Simulation summary

tetragonal NbZrCN (space group P4/mmm), under uniaxial strain of -1.5% in the [100] direction, other dimensions fixed by PBEsol -> mean distance to the nearest neighbour 2.224 Å, shortest distance from Nb to its first shell of neighbours 2.224 Å, longest distance from Nb to its first shell of neighbours 2.267 Å
trigonal barium cadmium antimonide BaCd2Sb2 (space group P-3m1), using the BaCd2As2 cell parameters by PBE -> mean distance to the nearest neighbour 2.901 Å, mean distance from the Sb site to its 4 nearest neighbours 2.828 Å
trigonal In4Se3S (space group P3m1) by PBE+D3(BJ) -> mean distance to the nearest neighbour 2.630 Å, lattice constant a 3.999 Å, mean distance from the In site to its 4 nearest neighbours 2.671 Å
monoclinic magnesium cadmium zinc oxide MgCd2Zn2O5 (space group C2/m), under uniaxial strain of -2.25% in the [100] direction, other dimensions fixed by PBE -> mean distance to the nearest neighbour 2.125 Å, shortest distance from Zn to its first shell of neighbours 2.105 Å, longest distance from Zn to its first shell of neighbours 2.299 Å